Relaxed structures from a DFT study of C on Si's site at the Si core of the basal 90° Shockley partial in SiC (P63mc)

They can include metastable forms and reference structures, such as a clean host or a free molecule. Learned potentials proposed many of the starting structures, and made any amorphous part.

The defect in the dipole's cell (C449Si447, charge +1, net moment 1 μB), relaxed in r2SCAN:
896
Lattice="19.5527 -20.1928 -1.5565 17.7566 20.1928 1.5522 0 0 12.3107" pbc="T T T"
Si 8.976 -2.387 -0.186
C 8.89 -5.505 -0.064
C 17.571 -17.965 -0.013
Si 19.366 -17.341 -0.008
C 19.45 -15.448 -0.01
Si 15.934 -14.795 -0.011
Si 21.241 -14.823 -0.011
C 15.967 -12.906 -0.011
C 21.282 -12.919 -0.013
Si 14.203 -12.276 -0.012
Si 19.511 -12.286 -0.012
Si 24.852 -12.31 -0.02
C 14.204 -10.403 -0.013
C 19.521 -10.393 -0.011
C 24.865 -10.396 -0.014
Si 12.429 -9.791 -0.014
Si 17.743 -9.764 -0.011
Si 23.084 -9.754 -0.012
Si 28.433 -9.763 -0.015
C 12.412 -7.918 -0.019
C 17.723 -7.871 -0.011
C 23.077 -7.841 -0.009
C 28.442 -7.832 -0.008
Si 8.883 -7.354 -0.036
Si 14.172 -7.282 -0.012
Si 19.491 -7.238 -0.009
Si 24.858 -7.197 -0.008
Si 30.234 -7.208 -0.016
C 14.132 -5.405 -0.009
C 19.44 -5.348 -0.008
C 24.832 -5.282 0
C 30.258 -5.287 -0.019
Si 10.645 -4.888 -0.02
Si 5.409 -4.813 -0.022
Si 15.877 -4.747 -0.007
Si 21.203 -4.702 -0.008
Si 32.08 -4.691 -0.01
Si 26.618 -4.622 0.037
C 10.655 -3.057 -0.009
C 5.489 -2.926 -0.019
C 15.779 -2.856 0
C 21.091 -2.807 -0.01
C 32.157 -2.784 -0.015
Si 13.992 -2.254 0.002
Si 3.788 -2.238 0.011
Si 19.27 -2.197 -0.005
Si 24.667 -2.066 0.049
Si 30.371 -2.112 -0.025
C 13.791 -0.366 0.027
C 19.067 -0.311 -0.002
C 36 -0.303 -0.006
C 26.568 -2.686 0.106
C 4.052 -0.346 0.071
C 24.328 -0.144 0.109
Si 5.931 0.243 0.123
Si 11.995 0.228 0.071
Si 26.992 0.531 0.478
Si 9.408 0.204 1.201
C 25.094 0.575 1.342
C 8.072 -3.028 1.362
C 8.969 2.095 1.412
C 20.225 -17.98 1.534
Si 22.037 -17.362 1.537
C 22.116 -15.465 1.529
C 16.801 -15.432 1.527
Si 23.918 -14.851 1.522
Si 18.581 -14.807 1.527
C 13.323 -12.884 1.528
C 18.621 -12.911 1.527
C 23.952 -12.938 1.521
Si 16.855 -12.28 1.526
Si 22.178 -12.294 1.526
C 11.548 -10.413 1.525
C 16.86 -10.397 1.526
C 22.191 -10.392 1.527
C 27.539 -10.408 1.523
Si 9.772 -9.809 1.522
Si 15.084 -9.776 1.526
Si 20.409 -9.76 1.528
Si 25.76 -9.755 1.525
C 9.765 -7.945 1.51
C 15.064 -7.893 1.525
C 20.393 -7.858 1.529
C 25.762 -7.83 1.53
Si 11.53 -7.325 1.525
Si 16.826 -7.255 1.528
Si 22.169 -7.222 1.53
Si 27.55 -7.192 1.535
C 6.257 -5.457 1.515
C 11.51 -5.465 1.529
C 16.776 -5.37 1.531
C 22.123 -5.325 1.531
C 27.558 -5.271 1.548
Si 8.03 -4.878 1.456
Si 13.243 -4.787 1.529
Si 18.529 -4.724 1.532
Si 23.896 -4.67 1.532
Si 29.383 -4.658 1.535
C 2.886 -2.871 1.541
C 13.171 -2.896 1.541
C 18.418 -2.831 1.535
C 23.78 -2.774 1.532
C 29.451 -2.756 1.536
Si 6.372 -2.359 1.526
Si 11.398 -2.311 1.526
Si 16.614 -2.216 1.541
Si 21.943 -2.172 1.532
Si 33.113 -2.176 1.528
C 21.696 -0.293 1.529
C 33.348 -0.282 1.503
Si 19.9 0.331 1.541
Si 35.154 0.337 1.526
Si 29.883 0.397 1.516
C 14.386 2.178 1.55
C 19.727 2.222 1.54
C 24.927 2.192 1.513
Si 5.18 2.797 1.544
Si 10.754 2.757 1.515
Si 16.157 2.822 1.545
Si 21.465 2.873 1.537
Si 31.848 2.892 1.543
C 5.247 4.698 1.536
C 10.689 4.66 1.53
C 16.07 4.712 1.541
C 21.395 4.752 1.542
C 31.913 4.776 1.543
Si 7.055 5.308 1.508
Si 12.47 5.315 1.539
Si 17.838 5.356 1.541
Si 23.147 5.395 1.546
Si 28.416 5.446 1.548
C 7.076 7.23 1.527
C 12.444 7.226 1.54
C 17.799 7.25 1.542
C 23.12 7.274 1.545
C 28.42 7.311 1.543
Si 10.655 7.853 1.537
Si 16.013 7.87 1.542
Si 21.342 7.885 1.542
Si 26.649 7.913 1.547
C 10.658 9.772 1.542
C 16.007 9.765 1.543
C 21.33 9.762 1.541
C 26.643 9.772 1.538
Si 14.229 10.402 1.544
Si 19.558 10.395 1.542
Si 24.867 10.381 1.539
C 24.866 12.248 1.534
C 14.251 12.309 1.547
C 19.572 12.286 1.544
Si 16.04 12.929 1.547
Si 21.347 12.898 1.541
C 16.094 14.825 1.549
C 21.389 14.78 1.543
Si 17.89 15.449 1.549
Si 27.66 -2.104 1.614
C 11.159 -0.422 1.592
C 1.338 -0.317 1.551
C 16.403 -0.33 1.559
Si 3.149 0.303 1.568
Si 14.576 0.285 1.583
C 3.349 2.194 1.551
C 30.067 2.283 1.56
Si 26.641 2.969 1.612
C 26.65 4.824 1.575
C 18 17.347 1.555
Si 16.252 17.994 1.553
C 28.082 -0.238 1.746
C 6.745 -0.523 1.758
C 8.278 -0.527 2.471
C 24.526 -0.146 2.805
Si 8.809 -2.358 2.905
Si 8.883 -7.341 3.045
C 8.879 -5.481 3.019
Si 10.619 -4.832 3.049
Si 24.719 -2.074 2.994
C 30.788 -0.249 3.006
Si 22.603 0.372 3.002
Si 32.545 0.362 3.049
Si 7.941 2.719 2.971
C 7.954 4.642 3.026
C 17.566 -17.964 3.066
Si 19.362 -17.34 3.07
C 19.448 -15.447 3.067
Si 15.948 -14.78 3.067
Si 21.239 -14.821 3.066
C 15.975 -12.896 3.067
C 21.28 -12.919 3.065
Si 14.208 -12.275 3.067
Si 19.51 -12.286 3.066
Si 24.854 -12.312 3.058
C 14.206 -10.404 3.066
C 19.52 -10.393 3.067
C 24.866 -10.398 3.064
Si 12.432 -9.795 3.063
Si 17.742 -9.765 3.067
Si 23.084 -9.755 3.066
Si 28.433 -9.762 3.065
C 12.419 -7.927 3.059
C 17.722 -7.872 3.068
C 23.078 -7.841 3.068
C 28.442 -7.832 3.075
Si 14.174 -7.283 3.063
Si 19.491 -7.239 3.068
Si 24.859 -7.199 3.068
Si 30.234 -7.209 3.076
C 14.135 -5.406 3.064
C 19.439 -5.349 3.071
C 24.835 -5.286 3.066
C 30.261 -5.289 3.085
Si 5.409 -4.819 3.064
Si 15.876 -4.746 3.07
Si 21.202 -4.704 3.069
Si 32.086 -4.699 3.075
Si 26.623 -4.628 3.075
C 5.495 -2.941 3.073
C 10.577 -2.937 3.056
C 15.775 -2.852 3.078
C 21.088 -2.81 3.07
C 32.176 -2.801 3.08
C 26.582 -2.698 3.076
Si 3.784 -2.248 3.081
Si 13.983 -2.248 3.085
Si 19.27 -2.199 3.074
Si 30.408 -2.118 3.071
C 13.706 -0.366 3.14
C 3.97 -0.35 3.11
C 19.063 -0.314 3.075
C 35.991 -0.302 3.077
Si 5.765 0.24 3.146
Si 0.499 0.322 3.094
Si 17.256 0.312 3.088
C 6.066 2.131 3.067
C 11.665 2.12 3.086
C 17.076 2.204 3.082
C 22.355 2.247 3.07
C 32.699 2.254 3.076
Si 13.456 2.782 3.089
Si 18.828 2.845 3.077
Si 24.084 2.876 3.062
Si 34.479 2.871 3.076
Si 29.273 3.002 3.094
C 13.379 4.681 3.08
C 18.743 4.73 3.079
C 24.043 4.761 3.076
C 29.296 4.849 3.083
Si 9.759 5.278 3.065
Si 15.158 5.335 3.081
Si 20.5 5.375 3.079
Si 25.78 5.439 3.104
Si 31.067 5.437 3.081
C 9.758 7.208 3.075
C 15.123 7.239 3.081
C 20.464 7.261 3.081
C 25.769 7.303 3.09
Si 7.977 7.862 3.07
Si 13.333 7.86 3.081
Si 18.683 7.879 3.08
Si 23.995 7.9 3.082
Si 29.308 7.917 3.081
C 13.332 9.767 3.083
C 18.673 9.765 3.081
C 23.984 9.765 3.078
Si 11.553 10.418 3.082
Si 16.899 10.399 3.082
Si 22.212 10.389 3.079
C 11.568 12.343 3.086
C 16.918 12.298 3.085
C 22.217 12.268 3.079
Si 18.7 12.917 3.084
Si 23.99 12.867 3.073
Si 13.366 12.95 3.085
C 18.752 14.808 3.087
C 13.409 14.852 3.086
Si 20.538 15.427 3.084
Si 15.221 15.466 3.088
C 15.323 17.366 3.089
Si 18.908 17.979 3.095
Si 11.824 0.219 3.187
C 27.526 2.374 3.154
Si 27.867 0.567 3.442
Si 8.34 0.213 4.293
C 8.058 -3.007 4.495
Si 25.153 0.408 4.511
Si 29.969 0.545 4.478
C 8.796 2.081 4.502
C 20.224 -17.978 4.608
Si 22.034 -17.359 4.611
C 22.115 -15.463 4.604
C 16.8 -15.433 4.607
Si 18.581 -14.808 4.607
Si 23.917 -14.849 4.597
C 13.321 -12.888 4.607
C 18.621 -12.911 4.606
C 23.952 -12.937 4.597
Si 16.856 -12.279 4.607
Si 22.177 -12.294 4.603
C 11.549 -10.411 4.603
C 16.859 -10.396 4.607
C 22.191 -10.392 4.605
C 27.538 -10.409 4.6
Si 9.773 -9.809 4.598
Si 15.084 -9.773 4.605
Si 20.41 -9.757 4.606
Si 25.76 -9.754 4.603
C 9.766 -7.947 4.583
C 15.064 -7.89 4.604
C 20.397 -7.854 4.607
C 25.76 -7.827 4.608
Si 11.529 -7.323 4.589
Si 16.825 -7.255 4.606
Si 22.174 -7.216 4.606
Si 27.544 -7.183 4.613
C 6.258 -5.464 4.597
C 11.509 -5.459 4.582
C 16.775 -5.369 4.609
C 22.135 -5.312 4.606
C 27.535 -5.247 4.626
Si 8.021 -4.869 4.556
Si 13.25 -4.798 4.603
Si 18.529 -4.725 4.609
Si 23.913 -4.651 4.593
Si 29.339 -4.612 4.61
C 2.888 -2.865 4.621
C 13.185 -2.918 4.613
C 18.418 -2.832 4.613
C 23.836 -2.724 4.572
C 29.335 -2.634 4.607
Si 11.417 -2.365 4.626
Si 6.376 -2.299 4.609
Si 16.616 -2.217 4.617
Si 21.97 -2.166 4.594
Si 33.121 -2.175 4.61
C 1.354 -0.317 4.642
C 16.415 -0.331 4.624
C 21.756 -0.285 4.563
C 33.341 -0.281 4.606
Si 14.601 0.287 4.64
Si 19.919 0.334 4.595
Si 35.149 0.339 4.617
C 3.364 2.189 4.635
C 14.402 2.18 4.623
C 19.73 2.221 4.614
C 24.967 2.287 4.618
C 30.137 2.391 4.623
Si 10.684 2.684 4.599
Si 5.2 2.782 4.628
Si 16.165 2.825 4.62
Si 21.469 2.866 4.607
Si 31.89 2.94 4.617
C 10.655 4.619 4.61
C 5.254 4.688 4.616
C 16.075 4.714 4.619
C 21.399 4.747 4.615
C 26.664 4.836 4.648
C 31.936 4.809 4.619
Si 7.063 5.294 4.588
Si 12.453 5.295 4.616
Si 17.841 5.357 4.618
Si 23.148 5.397 4.612
Si 28.426 5.453 4.63
C 7.079 7.223 4.604
C 12.436 7.215 4.618
C 17.801 7.251 4.619
C 23.121 7.274 4.617
C 28.425 7.316 4.623
Si 10.652 7.853 4.614
Si 16.014 7.87 4.619
Si 21.343 7.886 4.618
Si 26.651 7.914 4.625
C 10.658 9.773 4.619
C 16.007 9.765 4.62
C 21.33 9.762 4.619
C 26.643 9.772 4.615
Si 14.23 10.404 4.621
Si 19.558 10.395 4.62
Si 24.868 10.383 4.615
C 14.25 12.312 4.624
C 19.572 12.285 4.622
C 24.867 12.252 4.611
Si 16.04 12.93 4.624
Si 21.347 12.897 4.62
C 16.093 14.826 4.626
C 21.388 14.778 4.621
Si 17.89 15.451 4.627
C 17.999 17.35 4.633
Si 16.249 17.994 4.631
Si 27.392 -2.084 4.666
C 6.593 -0.403 4.688
Si 3.176 0.298 4.667
Si 26.669 2.986 4.667
C 11.029 -0.535 4.836
C 26.897 -0.246 4.782
C 9.485 -0.555 5.512
Si 8.975 -2.387 5.97
C 17.57 -17.964 6.143
Si 19.365 -17.341 6.148
C 19.45 -15.448 6.146
Si 15.937 -14.792 6.145
Si 21.241 -14.822 6.145
C 15.968 -12.904 6.145
C 21.282 -12.919 6.143
Si 14.205 -12.273 6.145
Si 19.511 -12.286 6.144
Si 24.852 -12.309 6.136
C 14.204 -10.401 6.143
C 19.521 -10.393 6.144
C 24.865 -10.395 6.142
Si 12.429 -9.79 6.142
Si 17.743 -9.763 6.145
Si 23.084 -9.753 6.143
Si 28.433 -9.762 6.14
C 12.413 -7.917 6.136
C 17.723 -7.87 6.145
C 23.077 -7.839 6.146
C 28.441 -7.831 6.148
Si 8.883 -7.354 6.12
Si 14.172 -7.282 6.143
Si 19.493 -7.237 6.146
Si 24.857 -7.194 6.145
Si 30.234 -7.208 6.141
C 8.89 -5.506 6.092
C 14.133 -5.405 6.146
C 19.443 -5.346 6.147
C 24.829 -5.275 6.147
C 30.257 -5.286 6.138
Si 10.645 -4.888 6.136
Si 5.409 -4.813 6.134
Si 15.877 -4.747 6.149
Si 21.208 -4.7 6.144
Si 32.079 -4.69 6.146
C 10.655 -3.057 6.146
C 5.489 -2.927 6.136
C 21.102 -2.802 6.138
C 32.154 -2.781 6.141
Si 19.277 -2.196 6.146
Si 30.368 -2.111 6.13
C 19.081 -0.31 6.146
C 24.303 -0.249 6.075
C 30.618 -0.215 6.088
Si 22.516 0.368 6.126
Si 32.489 0.375 6.129
C 11.692 2.121 6.142
C 22.358 2.251 6.148
Si 7.953 2.722 6.09
Si 24.075 2.934 6.137
C 7.957 4.645 6.126
Si 9.759 5.282 6.144
Si 7.977 7.862 6.147
Si 26.621 -4.626 6.185
C 15.78 -2.856 6.156
C 26.57 -2.689 6.243
Si 13.992 -2.254 6.159
Si 3.788 -2.238 6.166
Si 24.668 -2.122 6.157
C 13.792 -0.366 6.183
C 4.052 -0.346 6.227
C 35.999 -0.303 6.151
Si 11.995 0.228 6.227
Si 0.493 0.323 6.168
Si 17.254 0.312 6.162
C 6.097 2.14 6.184
C 17.076 2.204 6.16
C 32.69 2.258 6.157
C 27.513 2.355 6.222
Si 13.468 2.794 6.153
Si 18.83 2.842 6.155
Si 34.477 2.87 6.159
Si 29.275 2.959 6.173
C 13.384 4.688 6.155
C 18.746 4.728 6.156
C 24.035 4.796 6.155
C 29.291 4.823 6.168
Si 15.161 5.338 6.156
Si 20.503 5.373 6.156
Si 25.785 5.445 6.179
Si 31.064 5.429 6.16
C 9.759 7.211 6.152
C 15.125 7.24 6.157
C 20.466 7.26 6.158
C 25.771 7.307 6.167
Si 13.334 7.859 6.156
Si 18.684 7.878 6.158
Si 23.995 7.899 6.158
Si 29.31 7.922 6.16
C 13.334 9.765 6.158
C 18.673 9.764 6.159
C 23.983 9.765 6.154
Si 11.555 10.413 6.159
Si 16.899 10.399 6.16
Si 22.211 10.388 6.157
C 11.573 12.333 6.164
C 16.918 12.298 6.162
C 22.217 12.268 6.157
Si 13.369 12.948 6.165
Si 18.7 12.918 6.161
Si 23.991 12.865 6.152
C 13.415 14.849 6.169
C 18.752 14.809 6.164
Si 20.539 15.43 6.163
Si 15.223 15.466 6.167
C 15.328 17.366 6.171
Si 18.91 17.98 6.175
Si 5.931 0.243 6.278
Si 27.221 0.55 6.461
Si 9.408 0.204 7.357
C 8.072 -3.029 7.517
Si 8.03 -4.878 7.612
Si 25.034 0.543 7.597
C 8.969 2.095 7.568
C 20.225 -17.98 7.689
Si 22.037 -17.362 7.692
C 22.116 -15.465 7.685
C 16.8 -15.432 7.684
Si 23.918 -14.85 7.677
Si 18.581 -14.807 7.683
C 13.323 -12.884 7.684
C 18.621 -12.911 7.683
C 23.952 -12.937 7.677
Si 16.855 -12.28 7.683
Si 22.178 -12.293 7.681
C 11.548 -10.412 7.682
C 16.86 -10.397 7.683
C 22.191 -10.391 7.683
C 27.538 -10.406 7.679
Si 9.772 -9.808 7.679
Si 15.084 -9.775 7.683
Si 20.409 -9.759 7.684
Si 25.759 -9.752 7.681
C 9.765 -7.945 7.666
C 15.065 -7.893 7.681
C 20.394 -7.857 7.685
C 25.76 -7.824 7.686
Si 11.53 -7.325 7.681
Si 16.827 -7.255 7.684
Si 22.169 -7.221 7.685
Si 27.548 -7.189 7.692
C 6.257 -5.458 7.67
C 11.511 -5.465 7.684
C 16.778 -5.369 7.687
C 22.124 -5.322 7.686
C 27.554 -5.266 7.705
Si 13.244 -4.787 7.684
Si 18.532 -4.723 7.687
Si 23.896 -4.67 7.688
Si 29.379 -4.657 7.691
C 2.886 -2.871 7.697
C 13.171 -2.896 7.696
C 18.425 -2.828 7.688
C 23.789 -2.769 7.686
C 29.441 -2.75 7.693
Si 6.372 -2.359 7.681
Si 11.398 -2.311 7.681
Si 16.618 -2.216 7.696
Si 21.95 -2.172 7.685
Si 33.11 -2.174 7.685
C 11.159 -0.422 7.747
C 1.338 -0.316 7.707
C 16.409 -0.33 7.713
C 21.72 -0.287 7.679
C 33.344 -0.28 7.66
Si 3.149 0.303 7.723
Si 14.579 0.285 7.738
Si 19.908 0.332 7.691
Si 35.154 0.338 7.682
Si 29.908 0.415 7.68
C 3.349 2.194 7.707
C 14.388 2.178 7.704
C 19.733 2.221 7.693
C 30.072 2.295 7.716
C 24.924 2.375 7.702
Si 5.18 2.797 7.7
Si 10.754 2.757 7.67
Si 16.158 2.822 7.699
Si 21.471 2.871 7.691
Si 31.855 2.9 7.701
C 5.247 4.698 7.691
C 10.689 4.66 7.686
C 16.071 4.712 7.696
C 21.4 4.75 7.696
C 26.666 4.84 7.728
C 31.916 4.781 7.699
Si 7.055 5.308 7.664
Si 12.47 5.315 7.694
Si 17.84 5.356 7.696
Si 23.147 5.405 7.7
Si 28.427 5.46 7.705
C 7.076 7.231 7.682
C 12.444 7.226 7.695
C 17.8 7.25 7.697
C 23.121 7.28 7.699
C 28.425 7.321 7.698
Si 10.654 7.853 7.693
Si 16.014 7.87 7.697
Si 21.342 7.887 7.697
Si 26.651 7.917 7.703
C 10.658 9.773 7.697
C 16.007 9.765 7.699
C 21.33 9.763 7.696
C 26.643 9.774 7.693
Si 14.229 10.402 7.699
Si 19.558 10.396 7.698
Si 24.866 10.38 7.694
C 24.866 12.247 7.689
C 14.251 12.31 7.703
C 19.572 12.286 7.699
Si 16.04 12.929 7.702
Si 21.347 12.898 7.697
C 16.093 14.825 7.705
C 21.389 14.78 7.698
Si 17.89 15.45 7.705
C 18 17.347 7.711
Si 16.251 17.994 7.708
Si 27.642 -2.109 7.764
Si 26.673 2.993 7.766
C 6.745 -0.523 7.914
C 28.081 -0.235 7.897
C 8.278 -0.527 8.626
Si 8.809 -2.358 9.06
Si 7.941 2.719 9.127
C 17.565 -17.964 9.222
Si 19.361 -17.34 9.225
C 19.448 -15.447 9.223
Si 15.944 -14.782 9.224
Si 21.239 -14.821 9.222
C 15.973 -12.898 9.223
C 21.28 -12.919 9.22
Si 14.205 -12.278 9.225
Si 19.51 -12.286 9.222
Si 24.854 -12.311 9.213
C 14.206 -10.406 9.223
C 19.52 -10.393 9.223
C 24.866 -10.396 9.219
Si 12.431 -9.796 9.22
Si 17.742 -9.765 9.223
Si 23.084 -9.753 9.221
Si 28.432 -9.761 9.22
C 12.419 -7.928 9.215
C 17.723 -7.871 9.223
C 23.077 -7.839 9.224
C 28.441 -7.829 9.231
Si 8.883 -7.341 9.2
Si 14.174 -7.283 9.218
Si 19.492 -7.238 9.224
Si 24.857 -7.194 9.226
Si 30.233 -7.207 9.232
C 8.879 -5.481 9.175
C 14.136 -5.406 9.219
C 19.441 -5.347 9.226
C 24.83 -5.275 9.23
C 30.258 -5.286 9.241
Si 5.409 -4.819 9.22
Si 10.619 -4.832 9.204
Si 15.877 -4.745 9.225
Si 21.205 -4.702 9.227
Si 32.084 -4.697 9.231
Si 26.621 -4.622 9.237
C 5.495 -2.941 9.228
C 10.576 -2.937 9.211
C 15.776 -2.852 9.232
C 21.096 -2.806 9.228
C 32.171 -2.799 9.235
C 26.57 -2.684 9.244
Si 3.784 -2.248 9.236
Si 13.983 -2.248 9.24
Si 19.274 -2.197 9.23
Si 24.688 -2.122 9.208
Si 30.4 -2.117 9.23
C 19.074 -0.312 9.231
C 35.991 -0.301 9.232
C 24.41 -0.238 9.176
C 30.781 -0.248 9.169
Si 0.499 0.322 9.249
Si 17.261 0.313 9.242
Si 22.549 0.369 9.211
Si 32.545 0.366 9.207
C 6.067 2.131 9.223
C 11.665 2.12 9.241
C 17.078 2.204 9.236
C 22.357 2.25 9.232
C 32.696 2.256 9.235
Si 13.456 2.782 9.244
Si 18.829 2.844 9.232
Si 34.478 2.872 9.234
C 7.954 4.642 9.181
C 13.379 4.681 9.235
C 18.745 4.73 9.234
C 24.033 4.798 9.249
C 29.296 4.849 9.24
Si 9.758 5.279 9.22
Si 15.158 5.335 9.236
Si 20.502 5.375 9.235
Si 31.067 5.437 9.239
C 9.757 7.209 9.23
C 15.123 7.239 9.236
C 20.466 7.261 9.236
C 25.771 7.306 9.245
Si 7.977 7.863 9.225
Si 13.333 7.86 9.236
Si 18.684 7.879 9.235
Si 23.994 7.9 9.24
Si 29.309 7.919 9.239
C 13.332 9.767 9.238
C 18.673 9.765 9.236
C 23.983 9.765 9.234
Si 11.553 10.418 9.237
Si 16.899 10.399 9.237
Si 22.211 10.389 9.235
C 11.567 12.344 9.242
C 16.918 12.298 9.24
C 22.217 12.268 9.235
Si 18.7 12.918 9.239
Si 23.99 12.867 9.228
Si 13.366 12.951 9.24
C 18.752 14.808 9.242
C 13.408 14.853 9.242
Si 20.538 15.427 9.24
Si 15.22 15.467 9.243
C 15.321 17.367 9.245
C 13.707 -0.366 9.294
C 3.97 -0.35 9.266
Si 5.765 0.24 9.302
Si 11.825 0.219 9.342
C 27.522 2.374 9.317
Si 24.069 2.936 9.256
Si 29.273 3.001 9.256
Si 25.783 5.444 9.263
Si 18.908 17.979 9.25
Si 27.848 0.572 9.656
Si 8.34 0.213 10.448
Si 29.957 0.534 10.645
C 9.766 -7.947 10.739
Si 11.529 -7.323 10.744
C 11.509 -5.459 10.737
Si 8.021 -4.869 10.711
C 8.058 -3.007 10.651
C 8.796 2.081 10.658
Si 7.063 5.294 10.743
C 20.224 -17.978 10.763
Si 22.034 -17.359 10.766
C 22.116 -15.463 10.759
C 16.798 -15.435 10.762
Si 18.58 -14.808 10.763
Si 23.917 -14.849 10.752
C 13.316 -12.896 10.763
C 18.62 -12.912 10.761
C 23.952 -12.937 10.752
Si 16.855 -12.28 10.762
Si 22.177 -12.294 10.758
C 11.548 -10.414 10.759
C 16.859 -10.397 10.762
C 22.191 -10.391 10.76
C 27.538 -10.409 10.755
Si 9.773 -9.81 10.754
Si 15.084 -9.774 10.76
Si 20.41 -9.757 10.761
Si 25.76 -9.753 10.759
C 15.064 -7.891 10.759
C 20.397 -7.854 10.762
C 25.76 -7.827 10.764
Si 16.825 -7.255 10.762
Si 22.173 -7.216 10.763
Si 27.544 -7.181 10.77
C 6.258 -5.464 10.752
C 16.775 -5.369 10.764
C 22.134 -5.312 10.766
C 27.533 -5.242 10.785
Si 13.25 -4.798 10.758
Si 18.529 -4.724 10.765
Si 23.91 -4.65 10.776
Si 29.335 -4.607 10.768
C 2.888 -2.865 10.776
C 13.185 -2.918 10.768
C 18.419 -2.831 10.767
C 23.826 -2.724 10.78
C 29.329 -2.628 10.766
Si 11.417 -2.365 10.781
Si 6.376 -2.299 10.764
Si 16.616 -2.216 10.771
Si 21.961 -2.166 10.767
Si 33.121 -2.176 10.766
Si 27.374 -2.064 10.847
C 6.593 -0.403 10.843
C 1.354 -0.317 10.797
C 16.416 -0.33 10.778
C 21.74 -0.286 10.76
C 33.34 -0.282 10.761
Si 3.177 0.298 10.822
Si 14.602 0.287 10.795
Si 19.912 0.332 10.768
Si 35.149 0.338 10.772
Si 25.104 0.41 10.783
C 3.364 2.189 10.79
C 14.402 2.18 10.777
C 19.726 2.221 10.771
C 24.95 2.292 10.774
C 30.125 2.382 10.784
Si 10.685 2.684 10.754
Si 5.2 2.782 10.783
Si 16.165 2.825 10.775
Si 21.463 2.869 10.773
Si 31.88 2.936 10.779
Si 26.656 2.973 10.843
C 10.655 4.619 10.765
C 5.254 4.688 10.771
C 16.075 4.714 10.773
C 21.396 4.75 10.774
C 26.66 4.829 10.807
C 31.932 4.805 10.776
Si 12.453 5.295 10.771
Si 17.841 5.357 10.773
Si 23.144 5.405 10.786
Si 28.422 5.445 10.789
C 7.079 7.223 10.76
C 12.436 7.216 10.773
C 17.801 7.251 10.774
C 23.119 7.279 10.78
C 28.424 7.311 10.779
Si 10.652 7.854 10.77
Si 16.014 7.87 10.774
Si 21.341 7.888 10.776
Si 26.651 7.912 10.782
C 10.657 9.773 10.774
C 16.007 9.765 10.776
C 21.329 9.764 10.774
C 26.643 9.77 10.771
Si 14.23 10.404 10.776
Si 19.558 10.395 10.776
Si 24.868 10.383 10.772
C 14.25 12.312 10.779
C 19.571 12.285 10.777
C 24.867 12.252 10.766
Si 16.04 12.93 10.779
Si 21.347 12.897 10.775
C 16.093 14.826 10.781
C 21.388 14.778 10.777
Si 17.89 15.451 10.782
C 17.999 17.35 10.788
Si 16.249 17.995 10.786
C 11.029 -0.535 10.991
C 26.854 -0.229 11.009
C 9.485 -0.555 11.667
C 30.624 -0.22 12.242
Si 7.953 2.722 12.246
Si 0.493 0.323 12.323
Si 17.248 0.312 12.32
Si 22.525 0.372 12.323
Si 32.485 0.371 12.285
C 6.097 2.14 12.339
C 11.692 2.121 12.297
C 17.072 2.204 12.316
C 22.342 2.254 12.309
C 32.688 2.254 12.313
Si 13.468 2.794 12.308
Si 18.827 2.843 12.313
Si 24.07 2.9 12.314
Si 29.237 2.925 12.34
Si 34.475 2.868 12.315
C 7.957 4.645 12.281
C 13.384 4.688 12.31
C 18.743 4.729 12.313
C 24.035 4.775 12.323
C 29.277 4.801 12.325
Si 9.759 5.282 12.299
Si 15.161 5.338 12.311
Si 20.5 5.375 12.314
Si 25.779 5.436 12.338
Si 31.053 5.418 12.317
C 9.759 7.211 12.307
C 15.125 7.24 12.312
C 20.464 7.261 12.314
C 25.768 7.301 12.323
Si 7.977 7.862 12.302
Si 13.334 7.859 12.311
Si 18.683 7.879 12.314
Si 23.994 7.9 12.318
Si 29.307 7.917 12.316
C 13.334 9.765 12.313
C 18.673 9.765 12.314
C 23.984 9.765 12.311
Si 11.555 10.413 12.314
Si 16.898 10.399 12.315
Si 22.211 10.388 12.313
C 11.573 12.333 12.319
C 16.918 12.298 12.317
C 22.217 12.268 12.312
Si 13.368 12.948 12.32
Si 18.7 12.918 12.317
Si 23.991 12.865 12.307
C 13.414 14.849 12.323
C 18.752 14.809 12.319
Si 20.539 15.43 12.318
Si 15.223 15.466 12.322
C 15.327 17.366 12.325
Si 18.91 17.98 12.33
C 27.471 2.313 12.401
